formula, symmetry, system, functional, remark, result
bare (110)-oriented molybdenum surface, -, "intact adsorbed SiMe3(OEt), coverage = 0.89/nm2", r2SCAN on r2SCAN+rVV10 geometries, -, work function of the adsorbate-covered surface 3.31 eV
HfZrO₄, No. 7, "interstitial oxygen (Oᵢ), polar orthorhombic phase, Hf and Zr in alternate (001) planes, charge -1, spin 1/2, about C1 symmetry, nucleus: Zr with 8 O at 2.07 to 2.51 Å, 2.11 Å from the atom with the most spin", DD-PBE0 on HSE06 geometries, this charge is never the stable one, CQ(⁹¹Zr) -41.9 MHz; N↑ − N↓ in the atom's Voronoi cell -0.014 electrons
gas-phase dissociation SiH(NMe2) → SiH + NMe2, -, -, ωB97M-V//ωB97X-D3(BJ), not checked against measurements, D_0 4.10 eV
COOH(ads) on Rh(111), -, -, rev-vdW-DF2, -, "shortest interfacial O–Rh bond, adsorbate O to surface Rh 2.14 angstrom; shortest interfacial C–Rh bond, adsorbate C to surface Rh 1.97 angstrom; longest intra-adsorbate O-C bond length 1.34 angstrom; O–H bond length in the adsorbate 0.98 angstrom"
Ge substituting for Se in free-standing monolayer 2H-MoSe₂, -, -, r2SCAN+rVV10, "a lower bound, as the guest's own compounds aren't counted; not checked against measurements", "defect formation energy in the neutral charge state, Mo-rich limit, bulk diamond-cubic Ge as the Ge reservoir 1.98 eV; defect formation energy in the neutral charge state, Se-rich limit, bulk diamond-cubic Ge as the Ge reservoir 3.00 eV"
BN, F-43m, "P on B's site, charge +1, 1 unpaired electron", DFT-PBEsol, -, P self-force constant along the softest principal axis 29.9 eV/Å²; intermediate principal value of the onsite force-constant tensor Φii of the phosphorus atom 52.8 eV/Å²; maximum principal value of the onsite force-constant tensor Φii of the phosphorus atom 52.8 eV/Å²
amorphous oxide with a metal composition of In:Ga:Zn = 3:2:1, -, "O atom (bonded to 3 Ga at 1.86 to 1.88 Å), quenched structure 2, no defects", r2SCAN with semicore states, such values missed their lab check; a learned potential made the glass, ¹⁷O NMR quadrupolar coupling parameter C_Q 4.19 MHz
"silanol-terminated alpha-cristobalite SiO₂ (101) surface, 4.9 OH nm⁻², all single silanols", -, "etch step (*NH)3SiF + CH3F(g) → (*NH)2SiF2 + *NH(CH3) (CH3F breaking the Si-N back bond; NH in place of three of the site's O neighbours), 1.63 nm² supercell", transition-state theory on ωB97M-V//r2SCAN+rVV10 with a CCSD(T) cluster correction, r2SCAN+rVV10 missed its lab check on barriers, "log10 r (r in s⁻¹ per free site) from the gas phase at 1 Torr, 25 °C -41.3; log10 r (r in s⁻¹ per free site) from the gas phase at 1 Torr, 250 °C -23.0; log10 r (r in s⁻¹ per free site) from the gas phase at 1 Torr, 600 °C -13.0; log10 of the first-order rate constant in s⁻¹ for reaction of the adsorbed reactant at 25 °C -37.0; log10 of the first-order rate constant in s⁻¹ for reaction of the adsorbed reactant at 250 °C -16.4; log10 of the first-order rate constant in s⁻¹ for reaction of the adsorbed reactant at 600 °C -5.4"